Simulation summary

When a Zr–Zr defect pair (ZrAl–ZrAl) in wurtzite AlN (space group P63mc, no. 186) (charge +1, spin 1/2, about Cs symmetry, nucleus: N with 2 Al at 1.85 to 1.87 Å and 2 Zr at 2.06 to 2.07 Å, 2.06 Å from the atom with the most spin) is calculated with DD-PBE0 on HSE06 geometries, the ¹⁴N isotropic hyperfine coupling constant is -1.38 MHz, the ¹⁴N anisotropic hyperfine constant b (A∥ = a + 2b) is 2.56 MHz, the ¹⁴N nuclear quadrupole coupling constant is 0.87 MHz and the Voronoi spin population of the atom is 0.067 electrons. When an Au interstitial (Au_{i}) in wurtzite GaN (space group P63mc, no. 186) (charge +2, spin 1/2, about Cs symmetry, nucleus: N with 2 Ga at 1.89 Å and 1 Au at 1.90 Å, with the most spin) is calculated with PBEsol on HSE06 geometries, the ¹⁴N isotropic hyperfine coupling constant is 18.7 MHz, the ¹⁴N anisotropic hyperfine constant b (A∥ = a + 2b) is 28.9 MHz, the ¹⁴N nuclear quadrupole coupling constant is 2.59 MHz and the Voronoi spin population of the atom is 0.598 electrons. When a P–Hf defect pair (PSi–HfSi) in β-Si3N4 (space group P63/m, no. 176) (charge 0, spin 1/2, about C1 symmetry, nucleus: N with 1 P at 1.57 Å, 1 Si at 1.72 Å and 1 Hf at 2.04 Å, 2.04 Å from the atom with the most spin) is calculated with hybrid DFT (HSE06) (remark: this charge is never the stable one), the ¹⁴N isotropic hyperfine coupling constant is 21.4 MHz, the ¹⁴N anisotropic hyperfine constant b (A∥ = a + 2b) is 0.81 MHz, the ¹⁴N nuclear quadrupole coupling constant is 2.49 MHz, the electric field gradient asymmetry parameter is 0.21, the Voronoi spin population of the atom is 0.055 electrons and the l = 0 projected spin population in the atom's PAW sphere is 0.006 electrons.